Crystal	Symmetry	System	Functional	Remark	Result
stannite-type Cu2HgSnTe4	-	-	r2SCAN+SOC	doubtful: it includes the strain energy of another functional's geometry	E$_{form}$ -0.19 eV per atom
MgO$_{6}$Sn$_{2}$Zn	R3, #146	-	HISS	without LO-TO splitting	highest optical phonon frequency at Γ 680 1/cm
Ca2ZnNi2	Immm	+1.6% biaxial strain in the (100) plane	PBEsol	-	mean atomic volume 18.7 Å^3/atom
HP-bismuth oxide	-	(0001)-plane biaxial strain: +1.6%	r2SCAN	without LO-TO splitting	highest optical phonon frequency at Γ 563 1/cm
AsGa$_{2}$Sb	Cm, #8	+1.5% axial strain in the [100] direction	PET-OMat-S (machine-learned potential)	without LO-TO splitting	highest optical phonon frequency at Γ 235 1/cm
BaFeO$_{3}$	Pm$\bar{3}$m, #221	(001)-plane biaxial strain: -0.75%	PET-OMat-S (machine-learned potential)	-	ΔE vs. the undeformed cell 1.069 meV/atom; average in-plane stress (σ$_{xx}$ + σ$_{yy}$)/2 (tensile > 0) -1.733 GPa
CsF$_{6}$RbTe	P3, #143	(0001)-plane biaxial strain: -0.5%	SevenNet-l3i5 (machine-learned potential)	-	ΔE vs. the undeformed cell 0.108 meV/atom; average in-plane stress (σ$_{xx}$ + σ$_{yy}$)/2 (tensile > 0) -0.177 GPa
nickel carbodiimide	R$\bar{3}$m, #166	(0001)-plane biaxial strain: -1.5%	HSE06	-	computed band gap E$_{g}$ 3.05 eV
Ir$_{2}$PdSi$_{2}$	P4/mbm, #127	in the Co$_{2}$PdSi$_{2}$ lattice	LDA	-	DOS near E$_{F}$ (about ±0.2 eV) 0.268 states/eV per atom
NbP$_{4}$Ta	P1, #1	-	PBEsol	-	computed band gap E$_{g}$ 0.00 eV
HfZr$_{4}$	Immm, #71	(010)-plane biaxial strain: +1%	r2SCAN	-	minimum optical phonon frequency ω$_{min}$ at the Γ point (imaginary modes negative) 72.88 1/cm
Cr3Si-type Mo$_{3}$Pt	-	-	LDA	-	DOS near E$_{F}$ (about ±0.2 eV) 0.998 states/eV per atom
MoSnTi$_{6}$	Pm$\bar{3}$, #200	-	r2SCAN+SOC	-	DOS near E$_{F}$ (about ±0.2 eV) 1.719 states/eV per atom
MgZn$_{3}$	P6$_{3}$/mmc, #194	-	r2SCAN	-	DOS near E$_{F}$ (about ±0.2 eV) 0.220 states/eV per atom
HfMgN$_{4}$TiZn	P2/m, #10	-	PBEsol	-	E$_{form}$ -1.19 eV per atom
GeTiZn$_{2}$	P4/mmm, #123	-	r2SCAN	-	DOS near E$_{F}$ (about ±0.2 eV) 0.298 states/eV per atom; average band velocity magnitude at E$_{F}$ 6.470 10⁵ m/s; isotropically averaged Drude plasma energy 5.244 eV; basal-plane Drude plasma energy ħω_p 5.459 eV; Drude ħω_p (c-axis component) 4.783 eV; orientation-averaged ρλ product 14.20 10⁻¹⁶ Ω m²
Al$_{3}$GaInSb$_{5}$	Imm2, #44	-	r2SCAN	doubtful	low-frequency dielectric constant 13.4
In2Al2P3As	Pmm2	-	r2SCAN	-	E$_{form}$ -0.53 eV per atom
GaLaPd	P$\bar{6}$m2, #187	-	PBEsol	-	mean atomic volume 22.0 Å^3/atom
barium hexafluoroplumbate	R$\bar{3}$m, #166	-	WC	without LO-TO splitting	highest optical phonon frequency at Γ 501 1/cm
Ge$_{2}$SSe$_{3}$	Cm, #8	(001)-plane biaxial strain: -3.6%	rVV10	-	mean atomic volume 27.0 Å^3/atom
AgCRuSc$_{2}$	P4/mmm, #123	-	PBEsol+SOC	-	computed band gap E$_{g}$ 0.00 eV
Nb$_{2}$PtTa$_{2}$	Cm, #8	+3.6% axial strain in the [010] direction	optB86b-vdW	-	DOS near E$_{F}$ (about ±0.2 eV) 0.825 states/eV per atom
GaHf$_{2}$Sb$_{3}$	P$\bar{4}$m2, #115	-	TPSS	-	DOS near E$_{F}$ (about ±0.2 eV) 0.378 states/eV per atom